HfTi2Pt4Sb4 (I-42m) / DFT (PBEsol) (remark: without LO-TO splitting) / highest optical phonon frequency at Γ 263 cm⁻¹
Tl2HSeBr (P21/m), +2.4% biaxial strain in the (001) plane, other dimensions held / HSE06 hybrid DFT / calculated Eg^dir 2.320 eV
CdYAsSe (R3m) / DFT (PBEsol) / conduction-band effective mass 0.16 m₀
CuPt-type InGaP2 / RPA@r2SCAN / ΔE relative to P-4m2 12.04 meV/atom
Zn5HgO6 (C2/m) / HSE06 hybrid DFT / D_calc 8.170 g/cm3 / mean nearest-neighbor separation 2.084 angstrom / lattice parameter a 5.399 angstrom / b-axis lattice constant 9.304 angstrom / cell length c 5.377 angstrom / angle between the a and c axes of the conventional cell 110.2 °
BaCdCu2Zn (F222) / DFT (PBEsol) / DOS within ~0.4 eV of EF 0.512 states/eV per atom
BaSrO4 (Pmmm), 1 + 1 superlattice / DFT-LDA / conduction-band effective mass 0.72 m₀
BaGa3Al4 (P4/mmm) / HSE06 hybrid DFT / enthalpy of formation -0.25 eV per atom